Computed values

Task: estimate the HSE06 hybrid DFT result for the Ca_Al defect in Al3InAs4 [P-43m, #215] (ordered alloy) (remark: not converged with the cell's size; not checked against measurements).
Answer: PL band width W(300 K) for electron capture by the 0 state 0.29 eV

Task: estimate the DD-RSH-CAM result for the Li_i defect in Al7ScN8 [Cm, #8] (ordered alloy) (remark: a lower state may be missing; the carriers may be the host's own; this method missed its lab check on levels).
Answer: luminescence band width at 300 K for capture of a hole by the defect with charge 0 0.71 eV

Q: What does DD-RSH-CAM give for the Pd_Ga defect in Al7GaN8 [Cm, #8] (ordered alloy)?
A: The PL band width W(300 K) for electron capture by the 0 state is 0.55 eV.

Q: What does HSE06 hybrid DFT give for the Pd_Zn defect in Zn4SeS3 [P-43m, #215] (ordered alloy)?
A: The PL band width W(300 K) for electron capture by the 0 state is 0.31 eV.

Task: estimate the DD-RSH-CAM result for Pd on Al's site in Al7BN8 [Cm] (an ordered alloy, on the 4b site with 4 N neighbours at a mean 1.90 Å).
Answer: PL band width W(300 K) for electron capture by the 0 state 0.62 eV

Task: estimate the HSE06 hybrid DFT result for interstitial Cr in monoclinic As2Se3 [P21/c] (remark: a lower state may be missing; this method missed its lab check on levels).
Answer: luminescence band width at 300 K for capture of a hole by the defect with charge +1 0.24 eV

Task: estimate the DD-RSH-CAM result for the Na_Zn defect in ZnMgO2 [Pmc2_1, #26] (ordered alloy) (remark: this method missed its lab check on levels).
Answer: PL band width W(300 K) for electron capture by the 0 state 0.70 eV

Q: What does HSE06 hybrid DFT give for the Pt_In defect in Al3InP4 [P-43m, #215] (ordered alloy)?
A: The luminescence band width at 300 K for capture of a hole by the defect with charge -1 is 0.27 eV.

Q: What does HSE06 hybrid DFT give for interstitial Ni in cubic Sc2O3 [Ia-3] (remark: a lower state may be missing; this method missed its lab check on levels)?
A: The luminescence band width at 300 K for capture of a hole by the defect with charge +1 is 0.74 eV.

Task: estimate the HSE06 hybrid DFT result for the W_La defect in rhombohedral perovskite AlLaO3.
Answer: luminescence band width at 300 K for capture of a hole by the defect with charge 0 0.63 eV

Task: estimate the DD-RSH-CAM result for Ir on Ga's site in zinc-blende GaP [F-43m].
Answer: luminescence band width at 300 K for capture of a hole by the defect with charge -1 0.25 eV

Task: estimate the HSE06 hybrid DFT result for Mn on Si's site in HfSiO4 [I41/amd] (remark: this method missed its lab check on levels).
Answer: PL band width W(300 K) for electron capture by the 0 state 0.91 eV

Q: What does DD-RSH-CAM give for the Pd_Y defect in rhombohedral YOF?
A: The luminescence band width at 300 K for capture of a hole by the defect with charge -2 is 0.86 eV.

Task: estimate the DD-RSH-CAM result for the Rh_Ta defect in ferroelectric TaLiO3.
Answer: PL band width W(300 K) for electron capture by the -1 state 0.73 eV

Task: estimate the HSE06 hybrid DFT result for the Pt_Al defect in Al3GaP4 [P-43m, #215] (ordered alloy).
Answer: luminescence band width at 300 K for capture of a hole by the defect with charge -1 0.27 eV

Task: estimate the HSE06 hybrid DFT result for the Ru_Ge defect in Ge4Se3S [P-1, #2] (ordered alloy, host site 2i (neighbors: 1 × S, 2 × Se, ⟨d⟩ = 2.53 Å)) (remark: a charge may not be stable).
Answer: luminescence band width at 300 K for capture of a hole by the defect with charge -1 0.35 eV